ordered WS0.5Se1.5 in Pmm2, As substituting for Se (As_Se) (site 1 of 3), substitution level 1/12 by r2SCAN+rVV10 (remark: doubtful: it includes the strain energy of another functional's geometry) → substitution energy E_sub 1.67 eV
barium indium oxide (BaIn2O4) in P21/m, Si substituting for In (Si_In) (site 1 of 2), substitution level 1/8 by r2SCAN+D4 → substitution energy E_sub -0.10 eV
tantalum chromium boride (TaCrB4) in P6/mmm, Co substituting for Cr (Co_Cr), substitution level 1/4 by MS-B86bl (remark: doubtful: it includes the strain energy of another functional's geometry) → substitution energy E_sub 0.98 eV
Ga5InPAs5 in P2, Se substituting for As (Se_As) (site 3 of 3), substitution level 1/10 by r2SCAN+D4 (remark: doubtful) → substitution energy E_sub 0.50 eV
Ag2MgGeS4 in I-4, Pb substituting for Ge (Pb_Ge), substitution level 1/5 by DFT (LDA) (remark: doubtful: it includes the strain energy of another functional's geometry) → substitution energy E_sub 1.10 eV
BaBr2F8 in I-4, Cl substituting for F (site 2 of 4), 1 in 32 by WC (remark: doubtful: it includes the strain energy of another functional's geometry) → substitution energy E_sub 1.73 eV
Nb2SC MAX phase in P63/mmc, Te substituting for S, 1 in 8 by DFT (LDA) (remark: doubtful: it includes the strain energy of another functional's geometry) → substitution energy E_sub 3.08 eV
zirconium telluride (Zr5Te4) in I4/m, Hf substituting for Zr (Hf_Zr) (7-fold site), substitution level 1/15 by BEEF-vdW (remark: doubtful: it includes the strain energy of another functional's geometry) → substitution energy E_sub 0.43 eV
ThPo2Br2 in C2/m, S substituting for Br (S_Br), substitution level 1/12 by DFT-PBEsol → substitution energy E_sub 0.73 eV
Ga2AsSb in I-42d, Ge substituting for As, 1 in 8 by DFT-HSE06 (remark: doubtful: it includes the strain energy of another functional's geometry) → substitution energy E_sub 1.41 eV
Pb2As3O6Br in P21/m, Si substituting for As (Si_As) (site 1 of 3), substitution level 1/12 by DFT-PBEsol → substitution energy E_sub -1.20 eV
NiAs-type titanium(II) selenide in P63/mmc, Pd substituting for Ti (Pd_Ti), substitution level 1/18 by DFT-PBEsol → substitution energy E_sub 2.12 eV
FeSi-type ruthenium monosilicide, Li substituting for Si (Li_Si), substitution level 1/16 by DFT-HSE06 (remark: doubtful: it includes the strain energy of another functional's geometry) → substitution energy E_sub 2.17 eV
Mo3Ta2C2N3 in P3m1, Nb substituting for Mo (Nb_Mo) (site 1 of 3), substitution level 1/12 by MS-B86bl (remark: doubtful: it includes the strain energy of another functional's geometry) → substitution energy E_sub -1.20 eV
copper hafnium phosphide (Cu2HfP2) in P-3m1, Ta substituting for Hf (Ta_Hf), substitution level 1/6 by DFT-HSE06 → substitution energy E_sub 2.23 eV
tetragonal YC2 in I4/mmm, Hf substituting for Y, 1 in 8 by vdW-DF3-opt2 (remark: doubtful: it includes the strain energy of another functional's geometry) → substitution energy E_sub 1.01 eV